HfCo4Al8 (space group I4/mmm), +1.5% biaxial strain in the (110) plane by DFT (PBEsol) -> out-of-plane strain ε⊥ for the (110) orientation -0.883 %
ThAu2Al2 (space group P4/nmm), -0.75% biaxial strain in the (110) plane by DFT (r2SCAN) -> out-of-plane strain ε⊥ for the (110) orientation 0.753 %